DFT results

Task: estimate the TASK result for zinc on the hafnium site near the interface of a-HfO2 on a-InGa3Zn2O8 (0.1 Å into the amorphous InGa3Zn2O8 from interface 1, at a site bonded to 6 O) (remark: one site in one model; a metastable level in HSE06; the glass itself may hold the carrier; includes a wider rearrangement of the stack; involves a charge at which the stack's own anions bond to each other; not converged with the cell's size; the same calculation in HSE06 missed its lab check).
Answer: defect level (+1/0) above EV of a-InGa3Zn2O8 0.77 eV

Q: What does HISS give for V_O with 2 N substituting for 2 adjacent O, near the amorphous Al2O3/amorphous InGa3Zn2O8 interface (0.3 Å into the amorphous InGa3Zn2O8 from interface 1) (remark: one site in one model; a metastable level in HSE06; involves a charge at which two N have bonded as N2 or its anion; includes a wider rearrangement of the stack; the same calculation in HSE06 missed its lab check)?
A: The defect level (+5/+4) above EV of a-InGa3Zn2O8 is 2.90 eV.